First-principles data

CsK2TlBr4 (space group #10) / r2SCAN + SOC / Eg (r2SCAN+SOC) 3.84 eV
Y2Cr2Co15 (space group #166) / DFT-r2SCAN / m(Y) -0.25 μB / m(Cr) -0.38 μB
Ta3C2As (space group P63/mmc) / DFT-r2SCAN / ε2 at 0.5 eV excluding the intraband (Drude) term 112 / ε2 at 0.75 eV excluding the intraband (Drude) term 63 / ε2 at 1 eV excluding the intraband (Drude) term 54 / ε2 at 1.25 eV excluding the intraband (Drude) term 36 / ε2 at 1.5 eV excluding the intraband (Drude) term 32 / ε2 at 2 eV excluding the intraband (Drude) term 29
Sr5Sn2Bi6 (space group Pbam) / r2SCAN+rVV10 / D(EF) with spin-orbit interaction 0.11 per eV per atom
ScPd5Al (space group P4/mmm) / DFT-r2SCAN / real part ε1 of the complex permittivity for 633 nm light 15 / imaginary part of the dielectric constant at a wavelength of 633 nm 25
MnGa2S4 (space group #121) / DFT-r2SCAN / largest on-site spin moment (sphere-integrated) 4.18 μB
ScAgGe (space group #189) / DFT-r2SCAN / real part ε1 of the complex permittivity for 633 nm light 9.4 / imaginary part of the dielectric constant at a wavelength of 633 nm 20
Y6Zn2S (space group P21/c) / DFT-r2SCAN / mean atomic volume 27 Å³ per atom